DFT results

MgHfZrPd in P4mm, No. 99, (110)-oriented surface, thickness t = 9.2 Å
functional: HSE06
calculated E_gap: 0.00 eV

Ti5CrN6 in C2/m, (010) surface, 13.3 Å film
functional: HSE06
remark: not the ground state
calculated E_gap: 0.00 eV

Nb3Mo2CrC5N in Cm, No. 8
functional: HSE06
remark: not the ground state; doubtful: the cell isn't fully relaxed
calculated E_gap: 0.00 eV

Hf2WTiO8 in Cmm2, (010) surface, 10.1 Å film
functional: HISS
remark: doubtful: the run may have ended in a false, metastable or unconverged electronic or spin state
calculated E_gap: 0.00 eV

ordered Mg0.5Hg0.5Se in I-42d, No. 122, (110)-oriented surface, thickness t = 10.6 Å
functional: HSE12
calculated E_gap: 2.51 eV

NbCrW2Os12 in P3m1
functional: PBEsol
calculated E_gap: 0.00 eV

AgAsO3 in C2/m, No. 12, (110)-oriented surface, thickness t = 16.3 Å
functional: HISS
calculated E_gap: 2.99 eV

Hg4Si3GeS4 in Cm, No. 8
functional: HSE06
calculated E_gap: 0.00 eV

In2SeS in Pmn21, sheet, 3 layers
functional: HISS
calculated E_gap: 2.14 eV

NiAuSn4 in P4/mmm, (101) surface, 3.7 Å film
functional: PBEsol
calculated E_gap: 0.00 eV

Ti6C5O in C2/m, (010) surface, 9.1 Å film
functional: HSE06
calculated E_gap: 0.00 eV

SrCaAl2O5 in Cm, No. 8
functional: PBEsol
calculated E_gap: 3.30 eV